Crystal  Space group  Method  Result
EuYbH2I2  P4mm  HSE06  calculated energy gap 2.2 eV
As1 Bi1 O4  Pmn2$_{1}$, No. 31  r2SCAN  electron effective mass along b 0.61 m_0; conduction-band effective mass along c 0.85 m_0; effective electron mass in the a direction 1.8 m_0
Fe4 Ti1 V1  F$\bar{4}$3m, No. 216  r2SCAN  bare conduction-electron plasma energy E$_{p}$ 3.49 eV; lowest plasmon excitation energy 9.54 eV; plasmonic FOM (−Re ε/Im ε) at 633 nm 0.19; fraction of incident sunlight absorbed by an opaque specimen 38 %; T$_{vis}$ of a 10 nm film 19 %; absorptive part ε$_{2}$ of the interband dielectric function averaged from 800 to 2500 nm 47
LaInO3  R-3c  r2SCAN shifted to the HSE06 gap  RI (long-wavelength limit) 2.05; optical dielectric constant 4.19; refractive index at 589 nm 2.09; optical anisotropy Δn in the long-wavelength limit 0.100; birefringence at 589 nm 0.104; V$_{d}$ 34